{"formula": "AlAs", "sg": "F-43m", "case": "in hydrostatic tension", "xc": "r²SCAN", "bond distance r_Al–As (bond with the largest elongation, mean linear strain 10%) [Å]": 2.703, "bond distance r_Al–As (bond with the largest elongation, mean linear strain 12%) [Å]": 2.752, "bond distance r_Al–As (bond with the largest elongation, mean linear strain 14%) [Å]": 2.801, "bond distance r_Al–As (bond with the largest elongation, mean linear strain 16%) [Å]": 2.851, "bond distance r_Al–As (bond with the largest elongation, mean linear strain 18%) [Å]": 2.900, "bond distance r_Al–As (bond with the largest elongation, mean linear strain 20%) [Å]": 2.949}